Task: estimate the HSE06 result for an O vacancy with added S near the interface of amorphous Al2O3 on amorphous In3GaZn2O8 (0.4 Å into the amorphous In3GaZn2O8 from interface 1) (remark: one site in one model; the glass itself may hold the carrier; includes a wider rearrangement of the stack; this method missed its lab check).
Answer: transition level above valence band of amorphous In3GaZn2O8 (+2/0) 2.03 eV

Task: estimate the HISS result for In vacancy in the vicinity of the a-In$_{3}$GaZn$_{2}$O$_{8}$/a-HfO$_{2}$ interface (d$_{int}$ = 3.2 Å (in a-In$_{3}$GaZn$_{2}$O$_{8}$, from interface #1)) (remark: one site in one model; includes a wider rearrangement of the stack; the same calculation in HSE06 missed its lab check).
Answer: transition level above valence band of amorphous In3GaZn2O8 (+1/0) 1.46 eV and transition level above valence band of amorphous In3GaZn2O8 (0/-1) 1.61 eV